First-principles data

TaWGe [P31m], Ti substituting for Ta, 1 in 9 | GAM (remark: doubtful: it includes the strain energy of another functional's geometry) | ΔE_sub -0.10 eV
MgScRhPt [P4̄2m] | AM05 | computed band gap 0.00 eV